Simulation summary

PBEsol ΔSCF on HSE06 geometries gives an O atom (bonded to 2 Si at 1.61 to 1.68 Å with an angle of 150°; 2.5 Å from the defect's centre; 0.1 Å into the Si0.75Ge0.25 from the interface) at interstitial H (charge +1; 1.0 Å into the Si0.75Ge0.25 from the interface) in a stack of SiO₂/Si₀.₇₅Ge₀.₂₅(001) strained to Si (remark: atoms' shifts narrowly missed their lab check; one small model of the interface; the alloy is an ordered stand-in; includes this model's interface dipole) a core-level O 1s binding-energy shift (relative to the mean line inside the amorphous SiO2 without the defect) of -0.41 eV, an initial-state part of the O 1s shift (relative to the mean line inside the amorphous SiO2 without the defect) of 1.03 eV and a final-state (screening) part of the O 1s shift (relative to the mean line inside the amorphous SiO2 without the defect) of -1.44 eV.
PBE0-D3(BJ)//ωB97X-D3(BJ) predicts that the gas-phase ion-pair formation e⁻ + tBuCHO → tBu⁺ + HCO⁻ + e⁻ (parent molecule: 2,2-dimethylpropanal) (remark: not checked against measurements) has a thermochemical threshold energy at 0 K of 9.78 eV.
DFT-HSE06 predicts that Ni at an interstitial site (Niᵢ) in o-HfO₂ (Pca2₁, no. 29) (most stable configuration on the diffusion path) (remark: not checked against measurements) has a relaxation volume (charge +2, Fermi level at the valence band top) of 15.3 Å³ and a relaxation volume (charge +2, Fermi level at the conduction band bottom) of 18.1 Å³.
r²SCAN+rVV10 gives TMA on the clean Cu(111) surface (molecularly adsorbed at 1.14 per nm²) a work function change on adsorption of -0.41 eV.
HSE06 on r²SCAN geometries predicts that an O atom (bonded to 3 Ga at 1.83 to 2.08 Å) in a-InGaZnO₄ obtained at a quenching rate of 270 K ps⁻¹ (quenched sample no. 5, free of defects) (remark: such values missed their lab check; a learned potential made the glass) has a quadrupole coupling C_Q of ¹⁷O of 4.04 MHz.
DFT-r2SCAN predicts that an O atom (bonded to 2 In and 2 Zn; 3.26 Å from the defect) at an O vacancy holding one H (charge -1; as H on metal; the missing O was bonded to 3 In; nearest metals In at 2.1 Å, In at 2.1 Å, In at 2.2 Å, Ga at 3.3 Å and In at 3.3 Å) in amorphous phase of In-Ga-Zn-O with 2:1:2 cation stoichiometry (remark: not checked against measurements; a learned potential made the glass; metals trap two of the electrons, and in HSE06 such forms are almost never as stable as charge +1; without the cell's charged background, about 0.2 eV higher per unit of positive charge; with the core hole its sign may differ) has an initial-state O 1s binding-energy shift (relative to its element's mean in the defect-free film) of -0.46 eV and an initial-state O 1s binding-energy shift (relative to the same atom without the defect) of -0.11 eV.
DFT-r2SCAN gives a Zn atom (bonded to 4 O; 3.73 Å from the defect) at an O vacancy (charge 0; the missing O was bonded to 2 In and 2 Zn; nearest metals In at 1.5 Å, Zn at 1.9 Å, In at 2.6 Å, Zn at 3.0 Å and Zn at 3.0 Å) in amorphous In-Zn-O with In:Zn = 1:2 (remark: such values missed their lab check; a learned potential made the glass) a quadrupole coupling C_Q of ⁶⁷Zn of 17.6 MHz and a field-gradient asymmetry η of 0.28.
DFT-r2SCAN gives a-SiO₂ of ordinary density, built by bond switching, containing one interstitial Li atom (EF at midgap) (remark: not checked against measurements; the glass is a bond-switching model) a most stable charge state of 1 e.